harmonic transition-state theory on optB88-vdW//rev-vdW-DF2 predicts that *CH2C(C)C(CH3)CO + *O → *CHC(C)C(CH3)CO + *OH on Ru(10-15) (remark: the same calculation in rev-vdW-DF2 missed its lab check on barriers; the barrier may be far too high, as the path may not begin at the reactant's lowest pose) has a log10 of the forward rate constant in s⁻¹ (200 °C, per site at unit coverages) of -10.6, a log10 of the forward rate constant in s⁻¹ (300 °C, per site at unit coverages) of -6.4, a log10 of the forward rate constant in s⁻¹ (400 °C, per site at unit coverages) of -3.4 and a log10 of the backward rate constant in s⁻¹ (300 °C, per site at unit coverages) of -3.3.
harmonic transition-state theory on r²SCAN+rVV10//rev-vdW-DF2 predicts that the surface reaction CH3NCH_ads → CH3NC_ads + H_ads on single-crystal Mo(321) (remark: the same calculation in rev-vdW-DF2 missed its lab check on barriers) has a log10 of the forward rate constant in s⁻¹ (200 °C) of 8.5, a log10 of the forward rate constant in s⁻¹ (300 °C) of 9.4, a log10 of the forward rate constant in s⁻¹ (400 °C) of 10.0 and a log10 of the backward rate constant in s⁻¹ (300 °C, per site at unit coverages) of 4.0.
harmonic transition-state theory on r²SCAN+rVV10//rev-vdW-DF2 predicts that the reaction cyclo[CCH2CH2CHCCH2CH2CH]* → cyclo[CCH2CH2CHCCHCH2CH]* + H* on Ir(111) (remark: the same calculation in rev-vdW-DF2 missed its lab check on barriers) has a log10 of the forward rate constant in s⁻¹ (200 °C) of 10.7, a log10 of the forward rate constant in s⁻¹ (300 °C) of 11.1, a log10 of the forward rate constant in s⁻¹ (400 °C) of 11.4 and a log10 of the backward rate constant in s⁻¹ (300 °C, per site at unit coverages) of 6.4.
harmonic transition-state theory on rev-vdW-DF2 gives the reaction SiF* + H* → HF* + Si* on Rh(211) (remark: this method missed its lab check on barriers) a log10 of the forward rate constant in s⁻¹ (200 °C, per site at unit coverages) of -7.0, a log10 of the forward rate constant in s⁻¹ (300 °C, per site at unit coverages) of -3.5, a log10 of the forward rate constant in s⁻¹ (400 °C, per site at unit coverages) of -1.0 and a log10 of the backward rate constant in s⁻¹ (300 °C, per site at unit coverages) of 10.3.